Computed values

We ran PBE on the (110) CsCl-type MgLa surface (t_film = 8.4 Å) and found that its density of states within about 0.2 eV of the Fermi level is 1.094 states/eV per atom.

When B19 TiPt in No. 51 is calculated with PBEsol, the density of states within about 0.2 eV of the Fermi level is 1.014 states/eV per atom and the mean Fermi velocity is 3.379 10⁵ m/s.